Compound; Case; Theory; Remark; Result
dissociation of adsorbed HI into adsorbed H and I on Ir(111) with 7.8 preadsorbed Cl atoms per nm²; surface cell area 1.03 nm²; optB88-vdW//rev-vdW-DF2; "the same calculation in rev-vdW-DF2 missed its lab check on clean surfaces' barriers; the layer rearranges into a higher form than its reference, and a lower one may exist; the search may have missed a lower arrangement of the layer"; "energy barrier for the surface reaction from the adsorbed initial state 0.24 eV; reverse activation barrier from the separately adsorbed products 1.00 eV"
elementary step *SiHCl3 → *SiCl3 + *H on the Ni/Si-terminated (010) facet of NiSi in the cell setting with b < a < c; -; rev-vdW-DF2; this method missed its lab check; "energy barrier for the surface reaction from the adsorbed initial state 0.01 eV; E_TS − E(gas-phase reactant) -1.01 eV"
Co(CO)3(NO)* dissociation to Co(CO)2(NO)* and CO* on the Si-terminated CoSi2(111) surface at a precoverage of 5.4 I nm⁻²; surface cell area 1.12 nm²; r2SCAN+rVV10//rev-vdW-DF2; "the same calculation in rev-vdW-DF2 missed its lab check on clean surfaces' barriers; DFT didn't follow the whole path"; "energy barrier for the surface reaction from the adsorbed initial state 0.65 eV; E_TS − E(gas-phase reactant) 0.22 eV"
CH3CH2OH* dissociation to CH2CH2OH* + H* on CH2CHCH2/Ru(0001) with 2.9 CH2CHCH2 species/nm²; surface cell area 1.02 nm²; optB88-vdW//rev-vdW-DF2; the same calculation in rev-vdW-DF2 missed its lab check on clean surfaces' barriers; "energy barrier for the surface reaction from the adsorbed initial state 0.95 eV; reverse activation barrier from the separately adsorbed products 0.97 eV"
MoCl4* dissociation to MoCl3* + Cl* on NH/Mo(110) with 10.7 NH species/nm²; surface cell area 1.12 nm²; rev-vdW-DF2; "this method missed its lab check on clean surfaces' barriers; an adsorbed state may be short-lived"; energy barrier for the surface reaction from the adsorbed initial state 0.03 eV
surface reaction CHNH2* → CHNH* + H* over θ-CuAl2(101) (Al/Cu termination); -; rev-vdW-DF2; this method missed its lab check; energy barrier for the surface reaction from the adsorbed initial state 1.02 eV
the reaction TiCpCl3* → TiCl3* + (Cp)* on Si-terminated C54-TiSi2(111) precovered with 7.3 CH3 per nm²; 1.36 nm² cell; optB88-vdW//rev-vdW-DF2; "the same calculation in rev-vdW-DF2 missed its lab check on clean surfaces' barriers; the surface itself rearranges; the layer rearranges into a lower form than its reference; counts from the reactant's rearranged layer; the top may be too high, as its layer is in a higher form than the reactant's; may include a further rebuilding of the surface; only an estimate, as no saddle converged"; energy barrier for the surface reaction from the adsorbed initial state 3.17 eV
bond scission of adsorbed CH2N(CH2)CH2 that gives CH2N(CH)CH2* and H* on platinum (111); -; optB88-vdW//rev-vdW-DF2; the same calculation in rev-vdW-DF2 missed its lab check; energy barrier for the surface reaction from the adsorbed initial state 1.70 eV
dissociation of CHOH* into HCO* and H* on N-terminated ε-TaN(10-11); -; rev-vdW-DF2; this method missed its lab check; energy barrier for the surface reaction from the adsorbed initial state 0.49 eV
SiH4* → SiH3* + H* on Rh(111) with 2.5 Me-amd per nm²; 1.57 nm² cell, Me-amd: N,N'-dimethylacetamidinate; r2SCAN+rVV10//rev-vdW-DF2; "the same calculation in rev-vdW-DF2 missed its lab check on clean surfaces' barriers; it may split as it lands; the path may rise further; only an estimate, as no saddle converged; the slab's lower magnetic state isn't used"; energy barrier for the surface reaction from the adsorbed initial state 0.06 eV
the reaction Mo(NH3)(CO)6* → Mo(NH3)(CO)5* + CO* on Mo/N-terminated β-Mo2N(001); -; r2SCAN+rVV10//rev-vdW-DF2; "the same calculation in rev-vdW-DF2 missed its lab check; the path may rise further; only an estimate, as no saddle converged"; energy barrier for the surface reaction from the adsorbed initial state 0.01 eV
HCHO(ads) → HCO(ads) + H(ads) on Al-terminated D023-ZrAl3(110); -; RPBE//rev-vdW-DF2; -; "energy barrier for the surface reaction from the adsorbed initial state 1.26 eV; E_TS − E(gas-phase reactant) -0.08 eV"
reaction Si2Cl6* → SiCl2SiCl3* + Cl* on Si-terminated PtSi(011) (axes b < a < c) precovered with 3.8 PF3 per nm²; surface cell area 1.58 nm²; optB88-vdW//rev-vdW-DF2; "the same calculation in rev-vdW-DF2 missed its lab check on clean surfaces' barriers; the layer has a lower arrangement that the search missed; the surface itself rearranges; DFT didn't follow the whole path"; "energy barrier for the surface reaction from the adsorbed initial state 0.71 eV; E_TS − E(gas-phase reactant) 0.00 eV"
reaction Ni(CH3N(CH3)CH2C(CH3)O)(dmap)* → Ni(dmap)* + CH3N(CH3)CH2C(CH3)O* on Al-terminated NiAl(100); dmap: 1-dimethylamino-2-propoxide; r2SCAN+rVV10//rev-vdW-DF2; "the same calculation in rev-vdW-DF2 missed its lab check; close to its periodic image, so may depend on the cell's size; an earlier saddle may be higher"; energy barrier for the surface reaction from the adsorbed initial state 0.61 eV
surface reaction AlI3(ads) → AlI2(ads) + I(ads) on Al/Sc-terminated Al3Sc(111) initially covered with 7.7 Br adatoms per nm²; surface cell area 1.16 nm²; rev-vdW-DF2; this method missed its lab check on clean surfaces' barriers; "energy barrier for the surface reaction from the adsorbed initial state 1.53 eV; E_TS − E(gas-phase reactant) 0.85 eV"
the reaction SiBr3N(CH3)2* → SiBr2N(CH3)2* + Br* on Si-terminated Mo5Si3(110); -; rev-vdW-DF2; this method missed its lab check; "energy barrier for the surface reaction from the adsorbed initial state 0.29 eV; E_TS − E(gas-phase reactant) -0.38 eV"
the reaction AlI3* → AlI2* + I* on Al-terminated γ-TiAl(110) precovered with 8.8 CH3 per nm²; 1.37 nm² cell; r2SCAN+rVV10//rev-vdW-DF2; "the same calculation in rev-vdW-DF2 missed its lab check on clean surfaces' barriers; the surface itself rearranges; an adsorbed state may be short-lived; it may split as it lands; the layer has a lower arrangement that the search missed; the barrier may be too high, as the path starts above the reactants' lowest state; the saddle has no imaginary mode on a rigid slab; the search may have missed a lower arrangement of the layer; may include a further rebuilding of the surface; the layer is metastable; the slab's lower magnetic state isn't used"; energy barrier for the surface reaction from the adsorbed initial state 0.56 eV
dissociation of adsorbed CoCl2 into adsorbed CoCl and Cl on CH3-precovered Al/Co-terminated CoAl(110) (6.6 CH3/nm²); surface cell area 0.91 nm²; RPBE//rev-vdW-DF2; the layer rearranges into a higher form than its reference, and a lower one may exist; energy barrier for the surface reaction from the adsorbed initial state 0.72 eV
the reaction SiHCl3* → SiHCl2* + Cl* on Si-terminated Mo3Si(110) precovered with 3.7 PF3 per nm²; 1.35 nm² cell; r2SCAN+rVV10//rev-vdW-DF2; "the same calculation in rev-vdW-DF2 missed its lab check on clean surfaces' barriers; a lower path, on which other bonds change too, may exist"; "energy barrier for the surface reaction from the adsorbed initial state 0.77 eV; reverse activation barrier from the separately adsorbed products 1.21 eV"
dissociation of SiHCl3* into SiHCl2* and Cl* on the Si-terminated (112) surface of tetragonal MoSi2 precovered with 8.1 Cl atoms/nm²; surface cell area 1.24 nm²; optB88-vdW//rev-vdW-DF2; "the same calculation in rev-vdW-DF2 missed its lab check on clean surfaces' barriers; the surface itself rearranges; the layer has a lower arrangement that the search missed; the layer rearranges into a higher form than its reference, and a lower one may exist; may include a further rebuilding of the surface"; energy barrier for the surface reaction from the adsorbed initial state 2.78 eV
reaction Al(CH3CH(CH2)CH3)(EtCp)* → Al(EtCp)* + CH3CH(CH2)CH3* on Al-terminated RuAl(100); -; optB88-vdW//rev-vdW-DF2; the same calculation in rev-vdW-DF2 missed its lab check; energy barrier for the surface reaction from the adsorbed initial state 0.80 eV
*AlCl2F → *AlCl2 + *F on Ni2Al3(10-11) (Al-terminated); -; r2SCAN+rVV10//rev-vdW-DF2; the same calculation in rev-vdW-DF2 missed its lab check; "energy barrier for the surface reaction from the adsorbed initial state 0.71 eV; E_TS − E(gas-phase reactant) -2.03 eV"